## Th4Si3Te2 (R-3m)
DFT (r2SCAN) results
V/N: 27.5 Å^3/atom

## B10N2Zr7 (P-3m1)
DFT (r2SCAN) results
V/N: 10.8 Å^3/atom